Computed values

- TaCuPtPd (I-4m2): r²SCAN formation energy -0.40 eV/atom
- ordered Mg0.25Cd0.5Zn0.25Se (Pm): r²SCAN (remark: without LO-TO splitting) highest-frequency Γ mode without LO–TO splitting 278 cm-1
- CaZn2PI3 (Pm): GW (G0W0 from HSE06) calculated energy band gap 4.08 eV
- IrRhZnGa (F-43m), (110) in-plane biaxial strain of +1.5%: HSE mean density of states in a window of roughly ±0.2 eV centred on EF 0.198 states/eV per atom, mean Fermi speed 11.39 10⁵ m/s, strain energy 7.354 meV/atom, mean in-plane stress (negative in compression) 5.621 GPa
- BiSO (I4/mmm): r²SCAN lowest q = 0 optical phonon frequency ν_opt (minus sign if imaginary) 55.73 cm-1
- AgNCO (Cmcm), (010) in-plane biaxial strain of -0.8%: HSE06+D3 (remark: doubtful: it relaxed to a cell whose proportions differ from the given one's by over 8%) volume 15.7 Å³/atom
- MgMnCr4Se8 (F-43m): GGA-PBEsol (remark: without LO-TO splitting) highest-frequency Γ mode without LO–TO splitting 298 cm-1
- HfRuCoZn (F-43m), lattice fixed to that of HfRuCoAl: r²SCAN calculated energy band gap 0.00 eV
- TaWRu4Pt2 (C2/m): MS-PBEl volume 14.4 Å³/atom
- Cd2Pb2SnS5 (R3m): GGA-PBEsol (remark: doubtful) one-third of the trace of the high-frequency dielectric tensor 15.58, zero-frequency electronic refractive index (directional average) 3.947
- Au2In (I4/mmm): PET-OMAD-S (machine-learned potential) elastic modulus C44 13.93 GPa, Poisson's ratio (Voigt–Reuss–Hill average) 0.455, polycrystalline longitudinal sound velocity 2.794 km/s, shear sound speed (polycrystalline) 0.806 km/s, Debye temperature from elastic constants 103.2 K
- CaInMnF6 (P312): SevenNet-l3i5 (machine-learned potential) (remark: doubtful: it relaxed to a cell whose proportions differ from the given one's by over 8%) elastic modulus C44 25.76 GPa, Poisson's ratio (Voigt–Reuss–Hill average) 0.331, polycrystalline longitudinal sound velocity 4.548 km/s, shear sound speed (polycrystalline) 2.286 km/s, Debye temperature from elastic constants 303.6 K
- HfV4W (F-43m), lattice fixed to that of TiV4W: GGA-PBEsol calculated energy band gap 0.00 eV
- ordered Cd0.5Zn0.5S (R3m), uniaxial ε_[0001] = -2.4%, ε⊥ = 0: PBEsol+U calculated Eg^dir 1.428 eV
- Ta2V2WCr (P4mm): HSE volume 14.9 Å³/atom
- AsSCl (P3m1): RPA@r²SCAN (remark: doubtful: it includes the strain energy of another functional's geometry) formation energy -0.37 eV/atom